Computed values

HSE06 hybrid DFT predicts that V_Ti^0 in Ga4Nb2Ti (I4/mmm) (28 atoms per supercell) has a DOS within ~0.4 eV of EF of 0.335 states/eV per atom.
DFT (PBEsol) gives Zr2Ag2InSn3 (Fmmm) a DOS within ~0.4 eV of EF of 0.454 states/eV per atom, a VRH shear modulus G of 31.93 GPa, an isotropic Young's modulus in the Voigt–Reuss–Hill (VRH) scheme of 86.47 GPa, a largest normal-mode wavenumber at the simulation cell's Brillouin-zone center of 210.5 1/cm, an enthalpy of mixing ΔH_mix from the P4/mmm end members ZrAgIn2 and ZrAgSn2 of -6.132 meV/atom and a Poisson's ratio (Voigt–Reuss–Hill average) of 0.354.
rVV10 predicts that Ni3Pt4Mo2 (C2/m) has a DOS within ~0.4 eV of EF of 0.724 states/eV per atom.
r2SCAN meta-GGA predicts that a neutral S vacancy in Yb2CdS4 (I41/amd) (28-atom cell) (remark: doubtful: the average over energy may be far from the value at the Fermi level itself, and can even change the other way) has a DOS within ~0.4 eV of EF of 3.528 states/eV per atom.
vdW-DF-C09 gives VSe (Pnma) a DOS within ~0.4 eV of EF of 0.846 states/eV per atom.
r2SCAN meta-GGA predicts that Ta (Im-3m) has a DOS within ~0.4 eV of EF of 1.264 states/eV per atom.
DFT (PBEsol) gives Br_S (3-fold site) in Chevrel-phase Mo6SrS8 (substituted fraction x = 1/16) a DOS within ~0.4 eV of EF of 0.497 states/eV per atom.
r2SCAN-L predicts that Ti2MoP2 (P4/mbm) has a DOS within ~0.4 eV of EF of 0.611 states/eV per atom.
DFT (PBEsol) predicts that V_Sb^0 (next to 1 Co and 3 Fe) in CoFeTi2Sb2 (R3m) (24 atoms per supercell) has a DOS within ~0.4 eV of EF of 0.432 states/eV per atom, a spin polarization near the Fermi level of -16.64 %, a total magnetization of the cell of 3.002 μB and a largest atomic spin magnetic moment of 1.431 μB.
mBEEF gives NiRu2Mo (P4/mmm) a DOS within ~0.4 eV of EF of 0.717 states/eV per atom.
WC predicts that MgYAlGe2 (P3m1) has a DOS within ~0.4 eV of EF of 0.171 states/eV per atom.
DFT (PBEsol) predicts that PtCo8 (I4/mmm) has a DOS within ~0.4 eV of EF of 1.098 states/eV per atom, a spin polarization near the Fermi level of -58.13 % and a largest atomic spin magnetic moment of 1.731 μB.
DFT (PBEsol) predicts that a neutral Ba vacancy in Ba2Sr7 (P-3m1) (36-atom cell) has a DOS within ~0.4 eV of EF of 1.391 states/eV per atom.
r2SCAN meta-GGA gives Cr7Se8 (C2/m) a DOS within ~0.4 eV of EF of 0.475 states/eV per atom, a spin polarization near the Fermi level of 9.38 % and a largest atomic spin magnetic moment of 3.510 μB.
r2SCAN meta-GGA predicts that V_Ti^0 in AuNi4Ti (F-43m) (24 atoms per supercell) has a DOS within ~0.4 eV of EF of 0.981 states/eV per atom.
DFT (PBEsol) gives V_Sr^0 in Ga5Sr6N (R-3c) (24 atoms per supercell) a DOS within ~0.4 eV of EF of 0.374 states/eV per atom.